Simulation summary

According to Boltzmann equation in r2SCAN+rVV10, tetragonal Mn1 P1 Rb1 (P4/nmm, tetragonal) (remark: without scattering by spins) has a smallest principal value of the lattice thermal conductivity tensor at 300 K from r²SCAN with van der Waals interactions of 1.82 W/mK and a r2SCAN BTE lattice thermal conductivity at 300 K, averaged over x, y and z of 5.86 W/mK.